crystal; symmetry; case; theory; remark; result; experiment
ordered Na₀.₅Li₀.₅AsF₆; R-3m; -; PBEsol; -; theoretical direct gap Eg,dir 4.624 eV; -
WS₃; P6/mmm; -; rev-vdW-DF2; doubtful; mean density of states in a window of roughly ±0.4 eV centred on EF 0.548 states/eV per atom; -
CuHV2O6; R3; -; PBEsol; -; conduction-band effective mass 1.17 m₀; -
β-quartz SiO₂; -; -3% biaxial strain in the (11-20) plane; PBEsol; -; theoretical Eg 5.57 eV; unstrained SiO2 (amorphous, fused silica): band gap 8.9 eV